First-principles data

compound  space group  functional  result
Ga3 Ni2 Sr3  Cmcm, no. 63  DFT-r2SCAN  NN Ni–Ga separation 2.44 Å; NN Sr–Ga separation 3.11 Å; NN Sr–Ni separation 3.19 Å
Lu1 Ni5  P6/mmm, no. 191  DFT-r2SCAN  Ni–Ni nearest-neighbor distance 2.39 Å; NN Lu–Ni separation 2.76 Å